* monoclinic RhCoCuNi [Cm, no. 8]: DFT (PBE) near-Fermi-level density of states (DOS, window half-width ≈ 0.4 eV) 1.289 states/eV per atom, degree of spin polarisation around EF -48.58 %, maximum spin magnetic moment on a single atom 1.916 μB, energy relative to the Pmm2 ordering with 50% unlike pairs -17.28 meV atom⁻¹
* orthorhombic MnFeNi2P2 [Pmn21, no. 31], -1% uniaxial strain along [100]: DFT-LDA near-Fermi-level density of states (DOS, window half-width ≈ 0.4 eV) 0.725 states/eV per atom, degree of spin polarisation around EF -49.56 %, maximum spin magnetic moment on a single atom 2.409 μB
* beta-MnNi, +1.2% biaxial strain in the (110) plane: PBE+rVV10L (remark: not the ground state) near-Fermi-level density of states (DOS, window half-width ≈ 0.4 eV) 0.838 states/eV per atom, maximum spin magnetic moment on a single atom 3.440 μB
* orthorhombic Ag2In [Pmm2, no. 25]: PBE+D3 near-Fermi-level density of states (DOS, window half-width ≈ 0.4 eV) 0.284 states/eV per atom
* Ti3MoS2Se6 [P3m1]: rev-vdW-DF2 near-Fermi-level density of states (DOS, window half-width ≈ 0.4 eV) 0.337 states/eV per atom
* orthorhombic VTa2NbSe8 [Pmmm, no. 47]: DFT (PBEsol) near-Fermi-level density of states (DOS, window half-width ≈ 0.4 eV) 0.616 states/eV per atom, degree of spin polarisation around EF 15.07 %
* hexagonal W5MoN6 [P-6m2, no. 187], at 5 GPa: DFT-LDA near-Fermi-level density of states (DOS, window half-width ≈ 0.4 eV) 0.488 states/eV per atom
* Sb [Pm-3m]: DFT-LDA near-Fermi-level density of states (DOS, window half-width ≈ 0.4 eV) 0.492 states/eV per atom
* monoclinic Al2B4N3P3 [Cm, no. 8]: DFT (PBEsol) near-Fermi-level density of states (DOS, window half-width ≈ 0.4 eV) 0.092 states/eV per atom
* orthorhombic FeCoNi2B4 [Pmm2, no. 25], Pmm2 order with 20% unlike pairs: DFT-LDA near-Fermi-level density of states (DOS, window half-width ≈ 0.4 eV) 0.491 states/eV per atom, degree of spin polarisation around EF -8.28 %, maximum spin magnetic moment on a single atom 1.295 μB
* HfTi3Si4 [P21/m], -0.75% uniaxial strain along [100]: DFT (PBE) near-Fermi-level density of states (DOS, window half-width ≈ 0.4 eV) 0.399 states/eV per atom, strain energy 0.750 meV atom⁻¹, stress along the uniaxial loading direction (positive for tension) -2.031 GPa
* orthorhombic ordered Zr0.25Ti0.75Si2 [Amm2, no. 38]: r2SCAN meta-GGA near-Fermi-level density of states (DOS, window half-width ≈ 0.4 eV) 0.257 states/eV per atom